Within GGA-PBE, N substituting for O in Ba2ZrTiO6 [Fm-3m] (16.7% N) is found to have a net spin moment of the cell of 1 μB and a largest spin moment on one atom of 0.589 μB. A nanosheet of Ge2Sb4SeTe7 [Cm, #8] (1 layer) was studied in rev-vdW-DF2 (remark: doubtful), where its ionization energy equals 4.79 eV. A nanosheet of TlGeF3 [P21/m, #11] (2 layers) was studied in LDA, where its electron affinity equals 2.84 eV. Within GGA-PBEsol, a (101)-oriented bismuth oxytelluride surface [I4/mmm, #139] (3.8 Å film) (remark: doubtful: it includes the strain energy of another functional's geometry) is found to have a surface energy of 0.44 J/m².